GeHgSe (P2₁/m, monoclinic), neutral Se-site vacancy | r2SCAN+rVV10 | total magnetic moment change ΔM upon vacancy formation: 0.00 μ_B
Sb₂Si₂Y₅ (Cmce, orthorhombic), (1 0 0) surface | r2SCAN | workfunction: 4.1 eV
γ-Ni₃₁Si₁₂, B interstitial | r2SCAN (remark: with the framework broken) | B–host binding energy for a single guest atom: -0.45 eV
Ag₄Pd₃ (Immm, orthorhombic) | r2SCAN | ρ: 11.01 g/cm3 | E_compound − E_competing phases: 5 meV/atom | cohesive energy (E_coh): 3.46 eV atom⁻¹ | density of states at the Fermi energy: 0.36 per eV per atom
CuGe₂Ta (P4/nmm, tetragonal) | r2SCAN+rVV10 | volume per atom: 15 Å^3/atom
Ni₄ZnZr (F-43m, cubic), (3 3 1) surface, spin polarisation off | RPBE | surface formation energy: 1.9 J m⁻²
Gd2MgIr2 (P4/mbm) | r2SCAN | average energy of a set of vacancies: 1.09 eV
1T-ZrS2 (P-3m1), Sc on Zr's site | the study of a defect (r2SCAN+rVV10, against HSE06's band edges) | defect formation energy at mid-gap under the most favorable growth conditions: 0.50 eV
CN₂Ta₆ (P-31m, trigonal), Al interstitial | r2SCAN | Al–host binding energy for a single guest atom: -5.83 eV | insertion voltage for a single Al atom: -1.94 V | excess volume of the cell with one added Al atom over the pristine cell: 13.2 Å3 | change in total magnetization of the cell upon insertion of one Al atom: 0.00 μ_B
LuMnSn₂ (P2₁/m, monoclinic) | r2SCAN | volume per atom: 23 Å^3/atom
Al₂Ca₃O₆ (I4/mmm, tetragonal) | an estimate of Ce³⁺'s light (r2SCAN+U ΔSCF and a learned potential's force constants) | estimated Ce³⁺ Stokes shift: 0.25 eV | predicted full width at half maximum of each of the two Ce³⁺ emission sub-bands at room temperature: 221 meV
AlC₃Si₂₈ (I-43m, cubic) | r2SCAN | compression modulus: 105 GPa
Al₂₄MnO₄₈Y₇ (P1, triclinic) | HSE06 | calculated electronic band gap: 3.0 eV
Ag₂BaTe₂ (Pnma, orthorhombic), (2 0 1) surface | r2SCAN (remark: perhaps lowered by a distortion) | surface formation energy: 0.4 J m⁻²
LiRh₂Si₂ (P4/mbm, tetragonal) | r2SCAN | calculated electronic band gap: 0.0 eV
NaAg7B24O40 (P1) | r2SCANh | net magnetization: 0.0 μB/atom